DFT results

crystal  symmetry  case  theory  remark  result
GeTe<sub>2</sub>O<sub>6</sub>  P2<sub>1</sub>/c, No. 14  Cr dopant on a Te site (CrTe), defect formation energy minimized over growth conditions  r²SCAN with HSE06 band edges  -  formation energy at the VBM for charge state +2 -0.57 eV; formation energy at the VBM for charge state +1 0.67 eV
Zn8TeSe7  F-43m  Er on Zn's site, site 16e at 0.62 0.62 0.62, in the growth that favours it most  r²SCAN with HSE06 band edges  further charges may be stable  formation energy at the VBM for charge state -1 4.62 eV
BaZn<sub>2</sub>As<sub>2</sub>O<sub>8</sub>  P2<sub>1</sub>/c, No. 14  La dopant on a Ba site (LaBa), defect formation energy minimized over growth conditions  r²SCAN with HSE06 band edges  -  formation energy at the VBM for charge state +1 -2.15 eV; formation energy at the VBM for charge state -1 5.96 eV
NbCuS<sub>3</sub>  Pnma, No. 62  Nb on the Cu site (NbCu), defect formation energy minimized over growth conditions  r²SCAN with HSE06 band edges  further charges may be stable  formation energy at the VBM for charge state +4 0.48 eV